DFT results

Within PBEsol+U, a Zr atom occupying a vanadium lattice site in wolframite-type indium orthovanadate (1-in-4 replacement) is found to have a net μ_spin per cell of 1 Bohr magnetons and a highest spin magnetic moment among all atomic sites of 0.405 Bohr magnetons.